DFT results

Task: estimate the B3LYP-D4/C-PCM with 12 explicit outer waters result for aqueous [Ru(CH2N5)(CH3N5)(OH)2(H2O)2] (octahedral, doublet, ligand bound by 2 ring N, protonated at ring N; ligand, in any protonation state: 5-aminotetrazolate).
Answer: average Ru–N bond distance to the ligand ring 2.064 Å, mean Ru–O(hydroxo) distance 1.986 Å, average ruthenium–water bond length 2.109 Å, count of donated hydrogen bonds to outer-sphere water 4 and H-bond count with outer waters (solute as acceptor) 7